Computed values

InB₃SbAs₃ in Pm
functional: r2SCAN
near-Fermi-level density of states (DOS, window half-width ≈ 0.2 eV): 0.020 states/eV per atom

Ta₃Te in Pm3̄n
functional: PBEsol
Poisson's ratio ν_H in the Hill approximation: 0.296
polycrystalline P-wave velocity: 4.530 km/s
transverse elastic wave velocity in the polycrystal: 2.438 km/s
Debye temperature from elastic wave velocities: 309.2 K